Calculations on MnFe3Al [P21/c] with DFT (r2SCAN) yield a volumetric mass density of 6.58 g cm⁻³, an energy relative to competing phases of 66 meV per atom, a cohesive energy E_c of 4.25 eV per atom and a total density of states (TDOS) at E_F of 0.56 per eV per atom. With r²SCAN+rVV10, we obtain for InTe₄Th₅ [P2/m] (NM calculation) a volumetric mass density of 10.38 g cm⁻³, a cohesive energy E_c of 5.46 eV per atom and a total density of states (TDOS) at E_F of 0.62 per eV per atom. With DFT (r2SCAN), we obtain for LiIrPt3Zn3 [R-3m] a volumetric mass density of 15.00 g cm⁻³, an energy relative to competing phases of 41 meV per atom, a cohesive energy E_c of 4.29 eV per atom and a total density of states (TDOS) at E_F of 0.36 per eV per atom. Calculations on BrCu₂FGa₂La₄Si₂ [R3m] with r²SCAN+rVV10 yield a volumetric mass density of 5.92 g cm⁻³, an energy relative to competing phases of 31 meV per atom and a total density of states (TDOS) at E_F of 0.48 per eV per atom. With rev-vdW-DF2, we obtain for ZnS [Pnma] a volumetric mass density of 3.88 g cm⁻³ and an energy relative to competing phases of 124 meV per atom. As measured, ZnS (phase not stated) has a density of 4.1 g/cm³ (Ag-activated, small amount). Calculations on rocksalt TeY [Fm-3m] with DFT (r2SCAN) yield a volumetric mass density of 6.14 g cm⁻³, a cohesive energy E_c of 4.71 eV per atom and a total density of states (TDOS) at E_F of 0.573 per eV per atom. Calculations on B₈N₁₂O₂S₅Sr₉ [C2] with r²SCAN+rVV10 yield a volumetric mass density of 3.40 g cm⁻³, an energy relative to competing phases of 69 meV per atom and a cohesive energy E_c of 5.78 eV per atom. With DFT (r2SCAN), we obtain for HfNSc₃ [P-3m1] a volumetric mass density of 5.76 g cm⁻³, an energy relative to competing phases of 43 meV per atom, a cohesive energy E_c of 5.49 eV per atom and a total density of states (TDOS) at E_F of 0.64 per eV per atom. Calculations on BO₃Pu [R-3c] with DFT (r2SCAN) yield a volumetric mass density of 7.60 g cm⁻³ and a cohesive energy E_c of 6.69 eV per atom. With DFT (r2SCAN), we obtain for BaRh4Ir4Ga6Bi2 [P4/mmm] a volumetric mass density of 11.99 g cm⁻³, an energy relative to competing phases of 53 meV per atom, a cohesive energy E_c of 4.88 eV per atom and a total density of states (TDOS) at E_F of 0.23 per eV per atom. Calculations on CuNi₁₁Se₂Sn₂Te₂ [P4mm] with DFT (r2SCAN) yield a volumetric mass density of 8.51 g cm⁻³, a cohesive energy E_c of 4.11 eV per atom and a total density of states (TDOS) at E_F of 0.522 per eV per atom. Calculations on Ag₆CV₂ [R-3m] with DFT (r2SCAN) yield a volumetric mass density of 9.23 g cm⁻³, a cohesive energy E_c of 3.90 eV per atom and a total density of states (TDOS) at E_F of 0.54 per eV per atom. With DFT (r2SCAN), we obtain for Ni₃Pt₂Rh [C2/m] a volumetric mass density of 14.15 g cm⁻³, an energy relative to competing phases of 23 meV per atom, a cohesive energy E_c of 5.20 eV per atom and a total density of states (TDOS) at E_F of 0.66 per eV per atom. With DFT (r2SCAN), we obtain for Al₂MgN₄Sn [I-4] a volumetric mass density of 4.38 g cm⁻³, an energy relative to competing phases of 38 meV per atom and a cohesive energy E_c of 4.94 eV per atom. Calculations on O₅V₂ [P3₁12] with DFT (r2SCAN) yield a volumetric mass density of 2.87 g cm⁻³, an energy relative to competing phases of 40 meV per atom and a cohesive energy E_c of 5.80 eV per atom. In experiments on O5V2 (Pmmn), the density is 3.36 g/cm³ (293 K) and the cohesive energy is 5.68 eV per atom (atomization enthalpy at 298 K, from measured heats, thermochemical cycle). Calculations on AlInN₂ [Pna2₁] with DFT (r2SCAN) yield a volumetric mass density of 5.54 g cm⁻³, an energy relative to competing phases of 14 meV per atom and a cohesive energy E_c of 4.74 eV per atom.